First-principles data

freestanding HfO₂ membrane with (100) faces and 6 cation layers, derived from the polar oIII polymorph (Pca2_1), polar axis c, with 1 NH3 taken up on each face per 25 Å² cell | LDA on r²SCAN+rVV10 geometries (remark: not checked against measurements) | surface formation energy (mean of both faces, relative to the crystal and free NH3 at 0 K) 0.81 J m⁻² | relative energy (references: bulk monoclinic P21/c and free NH₃, 0 K) 260.3 meV per cation | energy of the uncleaved crystal above the bulk monoclinic phase (space group P21/c) 48.6 meV per cation | energy of adsorption on the initially bare film, per NH₃ (negative when energetically favoured) -1.745 eV
m-Hf₀.₅Zr₀.₅O₂ (010) slab in vacuum (P21/c, 5 cation layers), Hf and Zr in alternate planes, bare | PBEsol on r²SCAN+rVV10 geometries (remark: not checked against measurements; it may have no barrier to the lower form; only metastable) | surface formation energy (mean of both faces) 1.72 J m⁻² | relative energy ΔE referenced to monoclinic P21/c bulk 571.3 meV per cation | vacuum-level difference ΔE_vac between the two sides (absolute value) 0.19 eV
m-ZrO₂ (001) slab in vacuum (P21/c, 4 cation layers), bare | PBEsol on r²SCAN+rVV10 geometries (remark: not checked against measurements) | surface formation energy (mean of both faces) 1.52 J m⁻² | relative energy ΔE referenced to monoclinic P21/c bulk 637.4 meV per cation | vacuum-level difference ΔE_vac between the two sides (absolute value) 0.00 eV